Calculated properties

* amorphous Si3N4 surface with F and NH densities of 4.3 and 4.3 nm⁻², respectively, Br atom (no bond to the surface; accepting 2 H bonds from N) of reacted HBr (split into Br (with no bond to the surface) and H (on N)), coverage 0.86 per nm²: PBEsol ΔSCF on r2SCAN+rVV10 geometries (remark: not checked against measurements; one small patch, and a learned potential made the glass; the surface is metastable, as it has a lower form; other products may be lower) Br 3d5/2 BE shift (reference: Br attached to H in HBr vapor) -5.25 eV